Simulation summary

Cd$_{3}$MgZn$_{2}$O$_{6}$ (cadmium magnesium zinc oxide) (P31m, no. 157), uniaxially strained by -1% along [11$\bar{2}$0] | PBE0@PBE | calculated bandgap: 2.46 eV
selenium (R$\bar{3}$m, no. 166), at 1 GPa | PBE+D3(BJ) | calculated bandgap: 0.00 eV [experimental value: Se (P3121) at ambient pressure: band gap 1.8 eV (298 K)]
scandium aluminate (R3c, no. 161) | PBEsol | calculated bandgap: 4.74 eV
TiHfCN (Cm, no. 8), uniaxially strained by -0.75% along [010] | PBEsol | calculated bandgap: 0.00 eV